When Bi<sub>2</sub>CuTe<sub>4</sub>Tl in Cmc2<sub>1</sub> is calculated with r2SCAN+rVV10, the formation energy is -0.22 eV per atom.

When FeTe in C2/m is calculated with r2SCAN+rVV10, the formation energy is -0.07 eV per atom.

When Br<sub>3</sub>PbRb in R-3 is calculated with r2SCAN, the density is 4.24 g/cm³, the energy above competing phases is 25 meV/atom and the cohesive energy is 2.95 eV/atom.

We ran r2SCAN+U on FeLi<sub>2</sub>O<sub>3</sub> in C2 and found that its formation energy is -1.86 eV per atom.

We ran r2SCAN on PbTh in P6<sub>3</sub>/mmc and found that its formation energy is -0.40 eV per atom.

When Mg<sub>3</sub>O<sub>8</sub>V<sub>2</sub> in R-3m is calculated with HSE06, the calculated band gap is 4.98 eV. In the lab, Mg3O8V2 (Cmce) shows an optical gap of 3.85 eV (fundamental absorption boundary, optical absorption).

When Ga<sub>2</sub>ZnZr<sub>2</sub> in Fdd2 is calculated with r2SCAN, the density is 7.20 g/cm³, the energy above competing phases is 28 meV/atom, the cohesive energy is 4.30 eV/atom and the states at Fermi level is 0.61 per eV per atom.

When Bi<sub>2</sub>O<sub>2</sub>Se in I4/mmm is calculated with HSE06, the calculated least direct gap is 2.20 eV.

When Li<sub>3</sub>P<sub>6</sub>Ru<sub>6</sub>Zn<sub>2</sub> in I4mm is calculated with r2SCAN, the density is 6.29 g/cm³, the energy above competing phases is 30 meV/atom, the cohesive energy is 4.51 eV/atom and the states at Fermi level is 0.40 per eV per atom.

When BeLiSb in P6<sub>3</sub>mc is calculated with r2SCAN, the density is 4.50 g/cm³, the energy above competing phases is 15 meV/atom and the cohesive energy is 2.97 eV/atom.

We ran r2SCAN+D4 on Bi<sub>4</sub>La<sub>2</sub>O<sub>6</sub>Te<sub>3</sub> in C2/m and found that its calculated band gap is 1.19 eV.

When Cs2AgAlF6 in R-3m is calculated with r2SCAN, the formation energy is -3.06 eV per atom.